DFT results

tetragonal Y5Ir4In intermetallic in P4/mmm, #123 | r2SCAN meta-GGA | NN Y–Ir separation 2.92 Å | nearest-neighbour spacing d(In–In) 3.36 Å
Ra2BeSb2 in Ibam | r2SCAN+rVV10 | NN Be–Sb separation 2.63 Å | NN Ra–Be separation 3.43 Å
orthorhombic La2Ir9Al16 intermetallic in Immm, #71 | r2SCAN meta-GGA | NN Ir–Al separation 2.45 Å | NN La–Al separation 3.23 Å
trigonal lithium silver ruthenium bromide LiAgRuBr6 in P-31c, #163 | r2SCAN+rVV10 | NN Ru–Br separation 2.49 Å | NN Li–Br separation 2.64 Å | NN Ag–Br separation 2.81 Å
orthorhombic La2Mg4NiAu intermetallic in Amm2, #38 | r2SCAN meta-GGA | NN La–Ni separation 2.71 Å | NN Mg–Ni separation 2.76 Å | NN Mg–Au separation 2.81 Å | NN La–Au separation 2.97 Å
tetragonal GaPSe4 in I-4, #82 | r2SCAN+rVV10 | NN P–Se separation 2.22 Å | NN Ga–Se separation 2.42 Å
monoclinic RbTl(CO3)2 in C2/c, #15 | r2SCAN meta-GGA | NN C–O separation 1.28 Å | NN Tl–O separation 2.22 Å | NN Rb–O separation 2.85 Å
orthorhombic La3Rh3Ga2 intermetallic in Cmcm, #63 | r2SCAN meta-GGA | NN Rh–Ga separation 2.54 Å | NN La–Rh separation 2.86 Å
Ag2CuPuO6 in C2/m | r2SCAN meta-GGA | NN Cu–O separation 1.84 Å | NN Pu–O separation 1.84 Å | NN Ag–O separation 2.23 Å
monoclinic C29H20CoN2O3P in C2, #5 | r2SCAN+rVV10 | NN H–C separation 1.08 Å | NN C–O separation 1.14 Å | NN N–C separation 1.16 Å | nearest-neighbour spacing d(C–C) 1.38 Å | NN Co–C separation 1.77 Å | NN C–P separation 1.79 Å
TlMn(PO4)2 in R-3 | r2SCAN+U | NN P–O separation 1.54 Å | NN Mn–O separation 1.88 Å | NN Tl–O separation 2.77 Å
monoclinic copper vanadium telluride Cu2VTe3 in P21/m, #11 | r2SCAN+rVV10 | nearest-neighbour spacing d(Cu–Cu) 2.54 Å | NN Cu–Te separation 2.56 Å | NN V–Te separation 2.62 Å
orthorhombic Y3IrSn2 intermetallic in Pnma, #62 | r2SCAN meta-GGA | NN Ir–Sn separation 2.74 Å | NN Y–Ir separation 2.88 Å
monoclinic ordered K1.5Na0.5PbO3 in C2/m, #12 | r2SCAN meta-GGA | NN Pb–O separation 2.23 Å | NN Na–O separation 2.42 Å | NN K–O separation 2.61 Å
monoclinic calcium gallium selenide CaGa6Se10 in C2, #5 | r2SCAN+rVV10 | NN Ga–Se separation 2.34 Å | NN Ca–Se separation 2.96 Å
Sc6Ni7Zn16 in Fm-3m | r2SCAN meta-GGA | NN Ni–Zn separation 2.43 Å | NN Sc–Zn separation 2.86 Å
tetragonal Ba2SrSiO in P4/mmm, #123 | r2SCAN+rVV10 | NN Sr–O separation 2.55 Å | NN Ba–O separation 2.65 Å | NN Ba–Si separation 3.68 Å
orthorhombic Ba6MgZn2 intermetallic in Immm, #71 | r2SCAN meta-GGA | nearest-neighbour spacing d(Zn–Zn) 2.56 Å | NN Ba–Zn separation 3.42 Å | NN Ba–Mg separation 3.70 Å
monoclinic barium palladium gold phosphide Ba2Pd6AuP in C2/m, #12 | r2SCAN meta-GGA | NN Pd–P separation 2.29 Å | NN Pd–Au separation 2.72 Å | NN Ba–Pd separation 3.20 Å
tetragonal K2TeF6 in P42/mnm, #136 | r2SCAN meta-GGA | NN Te–F separation 2.08 Å | NN K–F separation 2.60 Å
Rh5PtZn6 in Cmmm | r2SCAN meta-GGA | NN Rh–Zn separation 2.57 Å | NN Pt–Zn separation 2.61 Å
orthorhombic strontium protactinium nitride SrPa2N4 in Cmcm, #63 | r2SCAN meta-GGA | NN Pa–N separation 2.17 Å | NN Sr–N separation 2.57 Å
tetragonal lanthanum platinum arsenide LaPt3As in I4mm, #107 | r2SCAN meta-GGA | NN Pt–As separation 2.40 Å | NN La–Pt separation 3.06 Å
Pd4Au5Bi in C2/m | r2SCAN meta-GGA | NN Pd–Bi separation 2.71 Å | NN Pd–Au separation 2.73 Å | nearest-neighbour spacing d(Au–Au) 2.77 Å
orthorhombic thallium silver tin telluride Tl2Ag2SnTe4 in Fmm2, #42 | r2SCAN+rVV10 | NN Ag–Te separation 2.76 Å | NN Sn–Te separation 2.77 Å | NN Tl–Ag separation 3.49 Å
tetragonal Ni2RuRh5 intermetallic in I4/mmm, #139 | r2SCAN meta-GGA | NN Ni–Rh separation 2.65 Å | nearest-neighbour spacing d(Rh–Rh) 2.65 Å | NN Ru–Rh separation 2.65 Å
monoclinic C12H7LaN2O7 in Cc, #9 | r2SCAN+rVV10 | NN O–H separation 0.97 Å | NN C–H separation 1.08 Å | NN C–O separation 1.26 Å | NN C–N separation 1.33 Å | NN La–O separation 2.45 Å
orthorhombic niobium platinum telluride NbPtTe5 in Cmcm, #63 | r2SCAN+rVV10 | NN Pt–Te separation 2.67 Å | NN Nb–Te separation 2.84 Å
tetragonal Ti5Ru4Ir intermetallic in P4/mmm, #123 | r2SCAN meta-GGA | NN Ti–Ru separation 2.63 Å | NN Ti–Ir separation 2.69 Å
orthorhombic AgSCl5 in Imma, #74 | r2SCAN+rVV10 | NN S–Cl separation 2.02 Å | NN Ag–Cl separation 2.54 Å
hexagonal Sr4Rh2CuZn intermetallic in P-6m2, #187 | r2SCAN+rVV10 | NN Rh–Cu separation 2.47 Å | NN Rh–Zn separation 2.47 Å | NN Sr–Rh separation 3.15 Å
hexagonal vanadium molybdenum sulfide V4MoS8 in P63/mmc, #194 | r2SCAN meta-GGA | NN V–S separation 2.32 Å | NN Mo–S separation 2.43 Å